Calculated properties

- clean (110) surface of RuAl, surface Ru atom (bonded to 6 Al and 4 Ru, and to 2 C of the adsorbate; 0.2 Å above the adsorbate-free surface's top heavy atom; one of 3 alike) beside intact adsorbed (benzene)(1,3-cyclohexadiene)ruthenium, 1.00 nm⁻² coverage: r²SCAN on r²SCAN+rVV10 geometries (remark: partly dissociated, with a bond stretched by over 18%; at best metastable, as a reacted form is lower) ground-state q_Bader(Ru) -1.33 e, final-state Bader charge of Ru, including the core-hole charge -1.27 e, range of initial-state Ru 3d5/2 core-level shifts among like atoms (max − min) 0.11 eV
- amorphous In-Ga-Zn oxide (In:Ga:Zn = 5:1:3), O atom (bonded to 3 In and 1 Zn; 2.84 Å from the defect) at an O vacancy holding one H (charge -1; as H on metal; the missing O was bonded to 4 In; nearest metals In at 1.7 Å, In at 1.8 Å, In at 2.2 Å, In at 2.4 Å and Zn at 3.2 Å): LAK on r²SCAN geometries (remark: such values missed their lab check; a learned potential made the glass; it may ionize in a larger cell; metals trap two of the electrons, and in HSE06 such forms are almost never as stable as charge +1) electric quadrupole coupling constant C_Q of the O-17 nucleus 2.41 MHz
- BN (boron nitride) (space group No. 216), B vacancy defect neighboring a substitutional Si impurity at the B site, charge q = 0, electron spin 1, symmetry ≈ Cs: HSE06 summed spin population Σρ(B) -0.03 electrons, summed spin population Σρ(N) 2.03 electrons, summed spin population Σρ(Si) 0.00 electrons
- gaseous BMe2(O2CH), name: (formato)dimethylborane: G0W0@ωB97X-D3(BJ)//ωB97X-D3(BJ) binding energy of the occupied level numbered 1 from the HOMO, degenerate sets counted once 11.4 eV, binding energy of the occupied level numbered 2 from the HOMO, degenerate sets counted once 12.1 eV, binding energy of the occupied level numbered 3 from the HOMO, degenerate sets counted once 12.3 eV, binding energy of the occupied level numbered 4 from the HOMO, degenerate sets counted once 12.7 eV, binding energy of the occupied level numbered 5 from the HOMO, degenerate sets counted once 13.6 eV, binding energy of the occupied level numbered 6 from the HOMO, degenerate sets counted once 14.1 eV
- gaseous Co(CO)3, name: tricarbonylcobalt: G0W0@ωB97X-D3(BJ)//ωB97X-D3(BJ) (remark: not checked against measurements) binding energy of the occupied level numbered 1 from the HOMO, degenerate sets counted once 7.7 eV, binding energy of the occupied level numbered 2 from the HOMO, degenerate sets counted once 8.6 eV, binding energy of the occupied level numbered 3 from the HOMO, degenerate sets counted once 8.6 eV, binding energy of the occupied level numbered 4 from the HOMO, degenerate sets counted once 9.4 eV, binding energy of the occupied level numbered 5 from the HOMO, degenerate sets counted once 10.0 eV, binding energy of the occupied level numbered 6 from the HOMO, degenerate sets counted once 14.9 eV
- In dangling bond (backed by two P and one O) with Si in place of the In near the interface of HfO2 on In-terminated InP(001), 1.0 Å into InP from its cation-terminated (001) underside, which forms interface 2 with HfO2: r²SCAN (remark: one site in one model; one charge is only metastable; the same calculation in HSE06 missed its lab check) E_t − E_v (+2/0), InP 1.35 eV
- RuSi (ruthenium monosilicide) (space group No. 221), free-standing (111) slab, 1.09 nm thick,, thickness 13 atomic layers, two Si-terminated surfaces, T = 300 K, I ∥ [10-1]: PBEsol on rescaled r²SCAN geometries (remark: not checked against measurements) ballistic-limit G/W 7.81 G₀/nm, ballistic conductance normalised to cross-sectional area 0.554 ×10¹⁵ S/m², per-area ballistic conductance ratio (G/A)/(G/A)_bulk 1.23, fraction of bulk conductivity at the same constant scattering time 0.925
- Fe (space group Im-3m), Ta on Fe's site at the 1/2⟨111⟩ screw dislocation, Burgers vector 1/2⟨111⟩, line along ⟨111⟩, one defect per 7.4 Å of line: RPBE shortest interatomic distance to Ta in the bulk crystal 2.52 Å, net charge on the tantalum atom from Löwdin population analysis, in the bulk -0.20 e
- monoclinic ZrO2 (space group P21/c), Ti on Zr's site next to interstitial O, charge +2, atom: O with 2 O at 1.46 to 1.48 Å, 1 Ti at 2.22 Å and 1 Zr at 2.69 Å, part of the defect: PBEsol ΔSCF on r²SCAN geometries (remark: such values missed their lab check; less sure, as charge may have moved towards the hole) O 1s core-level binding energy shift relative to the average over O sites in the perfect crystal 5.28 eV
- Gd substituting for Hf paired with an O vacancy at the 180° domain wall on (100) in polar orthorhombic (Pca2₁) Hf0.5Zr0.5O2, tetragonal pattern inverted, polar layers in registry, alternating-layer cation order along c, q = +1, defect sites (0, 0, 0) and (0.25, -0.25, 0.25) in the nonpolar reference cell, 3-coordinate O site, 1 complex per 51 Å² of DW: r²SCAN on r²SCAN+rVV10 geometries (remark: not checked against measurements; the wall slides freely from some places; uncorrected for its images' field, which can attract the wall) defect binding energy at the domain wall, where positive values favor binding 1.373 eV
- hydroxylated m-HfO2(-111) termination (per nm²: 2.3 terminal OH, 2.3 μ-OH, 2.3 H2O), surface Hf atom (bonded to 6 O, and to O of the adsorbate; 2.0 Å below the adsorbate-free surface's top heavy atom) beside intact adsorbed MoO2Cl2, 0.76 nm⁻² coverage: HSE06 ΔSCF on r²SCAN+rVV10 geometries (remark: its lab check passed, but had no case like this; a bond of the surface opens; less sure for a transition metal in a compound) Hf 4f7/2 chemical shift referenced to the substrate's own Hf 4f7/2 line 0.25 eV
- 4H-silicon carbide, antisite Si on the C sublattice neighboring a substitutional N impurity at the C site, 4H polytype, charge state -1, at the C site with 4 Si neighbors at 1.89 Å and the C site with 4 Si neighbors at 1.88–1.90 Å: r²SCAN (remark: such values missed their lab check) ΔE_B(C 1s) relative to the perfect crystal (initial state, mean of 2 atoms 2.7 Å from the defect centre) -0.27 eV, ΔE_B(C 1s) relative to the perfect crystal (initial state, mean of 2 atoms 2.9 Å from the defect centre) -0.65 eV, ΔE_B(C 1s) relative to the perfect crystal (initial state, mean of 2 atoms 3.9 Å from the defect centre) -0.36 eV, C 1s binding energy shift relative to defect-free bulk in the initial-state approximation (single atom 4.4 Å from the defect centre) -0.46 eV
- HfZrO4 (HZO) (space group No. 7), substitutional Ti impurity at the Hf site neighboring a substitutional La impurity at the Hf site, polar orthorhombic phase, Hf and Zr in alternate (001) planes, charge 0, spin 1/2, about C1 symmetry, nucleus: Zr with 7 O at 2.03 to 2.29 Å, 2.26 Å from the atom with the most spin: HSE06 (remark: not checked against measurements; a lower, rearranged state exists) quadrupolar coupling constant of ⁹¹Zr -32.8 MHz, η 0.47
- beta-silicon nitride, substitutional Mg impurity at the Si site neighboring a substitutional B impurity at the Si site, 0 charge state, S = 1/2, symmetry close to C1: PBEsol on HSE06 geometries summed spin population Σρ(B) 0.00 electrons, summed spin population Σρ(Mg) 0.00 electrons, summed spin population Σρ(N) 0.93 electrons, summed spin population Σρ(Si) 0.06 electrons
- Mo3Al (space group Pm-3n), Sb on Mo's site, rich limits set by the pure elements or spontaneous vacancies, ignoring other compounds: optB86b-vdW on r²SCAN geometries (remark: not checked against measurements) solution energy of Sb under Mo-rich conditions, relative to bulk Sb 2.52 eV, solution energy of Sb under Al-rich conditions, relative to bulk Sb 2.22 eV
- P occupying Al sites at a symmetric tilt boundary in CsCl-type NiAl (Σ = 5, boundary plane (210), tilt axis [001]), solute coverage 2.73 atoms/nm²: r²SCAN shortest P-Ni contact 2.25 Å, shortest P-Al contact 2.80 Å, phosphorus solute charge by Bader partitioning -0.60 e, additional expansion perpendicular to the boundary plane vs. the clean boundary -0.06 Å
- gas-phase ion-pair formation e⁻ + CoCp(CO)(OH2) → CoCp(CO)⁻ + H2O⁺ + e⁻: PBE0-D3(BJ)//ωB97X-D3(BJ) (remark: not checked against measurements; a ground state's spin is unsure) reaction threshold energy from thermochemistry at 0 K 11.86 eV
- a-InGaZnO4 with OH coverage of 6.9 nm⁻², surface Zn atom (bonded to 3 O, and to C of the adsorbate; 0.7 Å below the adsorbate-free surface's top heavy atom) beside intact adsorbed Pt(MeCp)Me3, 0.86 nm⁻² coverage: PBEsol ΔSCF on r²SCAN+rVV10 geometries (remark: its lab check passed, but had no case like this; one small patch, and a learned potential made the glass; the surface is metastable, as it has a lower form; partly dissociated, with a bond stretched by over 18%; its calibration, in a metal, may not carry over; a bond of the surface opens) Zn 2p3/2 core-level binding energy (CLBE, from the surface's pre-adsorption vacuum level, aligned to one measured peak) 1026.25 eV
- bilayer of α-In2Se3-type In2S3 (fourfold side down) on α-In2Se3-type In2S3 (fourfold side up) in AcBbA AbBcA stacking, under 1 GPa of vertical compressive stress, atomic planes lettered upward, capitals mark anions: optB86b-vdW (remark: not checked against measurements; a layer's own planes slip at some shifts, so it may keep its form only by symmetry) energy (enthalpy) relative to AcBbA BcCaB stacking 152.12 meV per unit cell, interlayer distance between facing atomic planes 3.513 Å
- amorphous indium zinc oxide with an atomic In:Zn ratio of 1:2, O atom (bonded to 2 In and 2 Zn; 3.13 Å from the defect) at an O vacancy with one H 2.4 Å away (charge -1; as H on metal; the missing O was bonded to 2 In and 2 Zn; the metals nearest to the vacant site are In at 1.8 Å, Zn at 2.2 Å, In at 2.4 Å, Zn at 2.4 Å and Zn at 3.5 Å): LAK on r²SCAN geometries (remark: such values missed their lab check; a learned potential made the glass; it may ionize in a larger cell; metals trap two of the electrons, and in HSE06 such forms are almost never as stable as charge +1) electric quadrupole coupling constant C_Q of the O-17 nucleus 1.93 MHz
- InAl3P4 (space group P-43m), Cr on In's site, an ordered alloy, in the growth that favours it most, with chemical potentials relative to the elements of -0.4 eV for Cr and 0 eV for In: r²SCAN with HSE06 band edges (remark: not checked against measurements) defect formation energy of the +1 charge state for E_F at the valence band edge 0.83 eV, defect formation energy of the 0 charge state for E_F at the valence band edge 1.60 eV, defect formation energy of the -1 charge state for E_F at the valence band edge 3.12 eV, defect formation energy of the -2 charge state for E_F at the valence band edge 5.37 eV, formation energy with the Fermi level at midgap 1.60 eV
- amorphous Ga-Zn oxide (Ga:Zn = 5:1), O atom (bonded to 1 Ga and 2 Zn at 1.86 to 1.93 Å), defect-free, quenched sample 4: HSE06 on r²SCAN geometries (remark: such values missed their lab check; a learned potential made the glass) electric quadrupole coupling constant C_Q of the O-17 nucleus 5.48 MHz
- amorphous Al2O3 on the (-201) surface of β-Ga2O3, O atom (bonded to 3 Ga at 1.87 to 1.99 Å; 2.9 Å from the defect's centre; 3.1 Å into the β-Ga2O3 from the interface) at an O vacancy (charge +2; 3.1 Å into the β-Ga2O3 from the interface) in a stack: HSE06 (remark: one small model of the interface; the glass has partly ordered) IAO atomic charge of oxygen in the electronic ground state -0.76 e
- gaseous Co(PF3)2, name: bis(trifluorophosphine)cobalt: G0W0@ωB97X-D3(BJ)//ωB97X-D3(BJ) (remark: not checked against measurements) binding energy of the occupied level numbered 13 from the HOMO, degenerate sets counted once 15.8 eV, binding energy of the occupied level numbered 14 from the HOMO, degenerate sets counted once 16.3 eV, binding energy of the occupied level numbered 15 from the HOMO, degenerate sets counted once 17.4 eV, binding energy of the occupied level numbered 16 from the HOMO, degenerate sets counted once 18.6 eV, binding energy of the occupied level numbered 17 from the HOMO, degenerate sets counted once 19.4 eV, binding energy of the occupied level numbered 18 from the HOMO, degenerate sets counted once 22.5 eV
- zircon-type hafnium orthosilicate, substitutional Ti impurity at the Hf site neighboring a substitutional P impurity at the Si site, charge -2, spin 1/2, about C1 symmetry, nucleus: Si with 4 O at 1.62 to 1.63 Å, 3.46 Å from the atom with the most spin: HSE06 (remark: the isotropic part lacks core polarization) ²⁹Si principal hyperfine coupling constant (smallest in magnitude) -5.38 MHz, intermediate-magnitude principal value of the ²⁹Si hyperfine tensor -5.46 MHz, ²⁹Si A-tensor eigenvalue of greatest magnitude -7.42 MHz
- ZnSe (zinc(II) selenide), H interstitial defect neighboring a substitutional Li impurity at the Zn site, charge 0, C3v symmetry, local vibrational mode: the 3rd highest of 3, a bend or wag of H across its bond to Se, 2-fold degenerate: r²SCAN (remark: the cell may be too small; less sure, as it changed much with one k-point) harmonic wavenumber ν̃ 401 cm^-1, harmonic LVM frequency ω after D-for-H substitution at the defect 298 cm^-1, harmonic mode frequency ω (defect Li as ⁶Li instead of ⁷Li) 402 cm^-1
- Ge4 S3 Se1 (space group No. 2), substitutional Mg impurity at the Ge site, alloy with ordered site occupancy, 2i crystallographic site with 3 adjacent sulfur atoms, 2.44 Å away on average: r²SCAN+rVV10 shortest Mg–S bond length, q = 0 2.45 Å, displacement of Mg from the lattice site in charge state 0 0.47 Å
- a bilayer of ZrSSe (Se-Zr-S from the bottom) on SnSe2 sliding from AbC AcB to AbC BaC stacking, sites lettered from the bottom, anions in capitals, strained to a common lattice: optB86b-vdW (remark: not checked against measurements; sensitive to the choice of valence shells) interlayer binding energy in AbC BaC stacking 21.37 meV/Å^2, energy barrier for layer sliding, leaving AbC BaC stacking 20.04 meV per unit cell, area-normalized sliding barrier from AbC BaC stacking 1.632 meV/Å^2, energy barrier for layer sliding, leaving AbC AcB stacking 8.77 meV per unit cell, peak interlayer shear stress out of AbC BaC stacking 351 MPa
- amorphous indium zinc oxide with an atomic In:Zn ratio of 5:1, In atom (bonded to 6 O; 2.73 Å from the defect) at interstitial H (charge +1; as a hydroxyl; nearest metals Zn at 2.5 Å, In at 2.6 Å, In at 2.7 Å, In at 2.9 Å and In at 3.1 Å): r²SCAN (remark: not checked against measurements; a learned potential made the glass; without the cell's charged background, about 0.2 eV higher per unit of positive charge; with the core hole its sign may differ) initial-state chemical shift of the In 1s binding energy from its mean in the defect-free film -0.21 eV, initial-state indium 1s core-electron binding energy minus that of the same atom without the defect -0.01 eV
- S3 Se1 Zn4 (space group No. 215), Cl interstitial defect, ordered alloy: HSE06 (remark: a lower state may be missing; the guest may have taken a host atom's site; a further charge may be stable; this method missed its lab check) most positive stable charge state 1 e
- lone Pd adatom at a step of Au(100) whose edge runs along a close-packed row: transition-state theory on RPBE with r²SCAN+rVV10's prefactor (remark: the same calculation in r2SCAN+rVV10 missed its lab check on barriers) per-path rate constant for hopping along the foot of the step at 25 °C 290000 s⁻¹, per-path rate constant for hopping along the foot of the step at 100 °C 7.8e+06 s⁻¹, per-path rate constant for hopping along the foot of the step at 250 °C 3.3e+08 s⁻¹, per-path rate constant for hopping along the foot of the step at 400 °C 2.7e+09 s⁻¹
- CdTe (cadmium telluride), substitutional Pb impurity at the Cd site, total spin moment of 1 μB in the +1 charge state and 0 μB in the 0 charge state: HSE06 (+/0) thermodynamic transition level above the valence band edge 0.45 eV, (+/0) thermodynamic transition level below the conduction band edge 1.06 eV